First-principles data

[r2SCAN] InPdTi₄ in P4/mmm: mean Bader charge (Ti) = 0.63 e, mean Bader charge (Pd) = -1.55 e, mean Bader charge (In) = -0.96 e